crystal  space group  case  method  remark  result
a-Si3N4 with NH2 and NH surface densities of 4.3 and 4.3 nm⁻²  -  band of the rock of NH2 bonded to Si (the higher in wavenumber of 2 such; one mode per cell) at the reacting site after the step N-H* + Hf(NMe2)4 → N-Hf(NMe2)3* + HNMe2, supercell cross-section 1.2 nm²  r2SCAN+rVV10  one small patch, and a learned potential made the glass; the product may have lower forms  relative weight of the specified vibration in the band 79 %
gas-phase dipolar dissociation e⁻ + BBr3(py) → BBr3⁻ + py⁺ + e⁻  -  py: pyridine  CCSD(T)//ωB97X-D3(BJ)  not checked against measurements  thermochemical threshold E_th(0 K) 9.57 eV
CH3CC* → CH2CC* + H* step on the (001) face of Al/Cu-terminated η2-CuAl, indexed with b < c < a  -  -  rev-vdW-DF2  this method missed its lab check  energy barrier for the surface reaction from the adsorbed initial state 1.32 eV
ZrF4 (β polymorph), (-111) surface  -  reaction Zr(NH3)* + NH3(g) → Zr(NH3)2* at a top Zr atom (originally bonded to 6 F), 1.80 nm^2 surface supercell  RPBE//r2SCAN+rVV10  not checked against measurements; a state may be metastable  ΔE_uptake of the ligand -0.26 eV
amorphous In-Ga-Zn oxide (In:Ga:Zn = 2:3:1)  -  O atom (bonded to 2 In, 1 Ga and 1 Zn at 1.91 to 2.26 Å), defect-free, quenched sample 5  r2SCAN meta-GGA  such values missed their lab check; a learned potential made the glass  NQCC C_Q for ¹⁷O -2.61 MHz; EFG tensor asymmetry 0.59
monoclinic zirconium oxide  P2_1/c  Hf-Cl pair (Hf(Zr)–Cl(O)), charge 0, spin 1/2, on the O site with 3 Zr at a mean 2.09 Å, about C1 symmetry, nucleus: Zr with 6 O at 2.10 to 2.27 Å and 1 Cl at 2.44 Å, with the most spin  PBEsol on HSE06 geometries  not checked against measurements  ⁹¹Zr quadrupole coupling constant C_Q -22.1 MHz
AlH2Cl adsorbed on Al-terminated NiAl(100)  -  -  detailed balance with unit sticking on rev-vdW-DF2  this method missed its lab check on binding energies  log10 of the desorption rate constant in s⁻¹ at 200 °C -10.8; log10 of the desorption rate constant in s⁻¹ at 300 °C -6.0; log10 of the desorption rate constant in s⁻¹ at 400 °C -2.7
gas-phase reaction GeCl3I + HI → GeCl2I2 + HCl  -  -  ωB97X-D3(BJ)  -  ΔS of reaction at 1 bar and 298 K 0.5 J/(mol K); ZPE contribution to the enthalpy of reaction 1.8 kJ/mol
Si dopant on the Hf site at the 180° (010) domain wall in orthorhombic Pca2_1 HfO2  -  in-register polar layers, tetragonal pattern unchanged, biaxial strain +1% normal to the polar axis, defect charge 0, non-polar parent-cell position (0, 0, 0), 1 defect/53 Å² of wall, oxygen not leaving its cation tetrahedron as the wall moves  PBEsol on r2SCAN+rVV10 geometries  not checked against measurements; the wall slides freely from some places  maximum cumulative energy rise as the domain wall passes the defect, easier direction 1.069 eV; overall migration barrier of the domain wall past the defect in the harder direction 1.070 eV
one Mg atom on free-standing monolayer 1H-WSe2 with two neighbouring Se vacancies in the upper face  -  at the transition state for passing through  r2SCAN+rVV10  -  deformation energy, E_def, of the 2D sheet 4.90 eV
ordered Hf0.5Zr0.5O2  Pc  substitutional C on the O site, at an O site coordinated by 2 Hf and 2 Zr (mean distance 2.19 Å), magnetic moment 1 μB in charge state +3 and 0 μB in charge state +2  r2SCAN meta-GGA  it has rearranged away from the named sites  ΔQ in the one-dimensional configuration coordinate diagram (+3/+2) 3.14 amu^½ Å; max. atomic displacement, +3/+2 0.18 Å
amorphous In-Ga-Zn oxide (In:Ga:Zn = 2:1:1)  -  O atom (bonded to 3 In and 1 Zn; 2.65 Å from the defect) at an O vacancy holding one H (charge -1; as H on metal; the missing O was bonded to 1 Ga and 2 Zn; nearest metals Zn at 1.6 Å, Ga at 1.6 Å, Zn at 2.6 Å, Zn at 2.7 Å and Zn at 3.4 Å)  LAK on r2SCAN geometries  such values missed their lab check; a learned potential made the glass; it may ionize in a larger cell; metals trap two of the electrons, and in HSE06 such forms are almost never as stable as charge +1  NQCC C_Q for ¹⁷O 3.57 MHz
reaction Hf(CH3O)(MeCp)2(NH3)* → Hf(CH3OH)(MeCp)2(NH2)* on Hf/N-terminated HfN(100)  -  -  rev-vdW-DF2  this method puts whole depositions too far uphill  Δ_rE for separately adsorbed species 0.46 eV
N diffusion along the Σ5 (001) twist grain boundary in fcc Rh  -  -  r2SCAN meta-GGA  this method missed its lab check  Q ∥ [310] (incl. any defect formation) 1.18 eV; Q ∥ [-130] (incl. any defect formation) 1.03 eV; activation energy difference relative to bulk diffusion, along the easiest direction -0.20 eV; activation energy of the triple product sδD_gb minus that of bulk diffusion (easiest direction) -1.23 eV
one Se atom on a suspended h-BN monolayer with a B-centred tetravacancy (the B and its three nearest neighbours removed)  -  -  RPBE-D3(0) on r2SCAN+rVV10 geometries  r2SCAN+rVV10 missed the one such barrier measured; bonds of the sheet break open; only between two bound sites, not for getting free; leaving the opening costs more; partly strain, at r2SCAN+rVV10's lattice constant  barrier to cross the sheet from the site where it first adsorbs 1.35 eV
Ru  P63/mmc  free-standing 0.68 nm thick (11-20) film, 5 atomic layers, with 5 F atoms/nm² adsorbed in an ordered layer on the top face  PBEsol on rescaled r2SCAN geometries  functionals differ widely on its moments  largest atomic moment, m_max 0.00 μB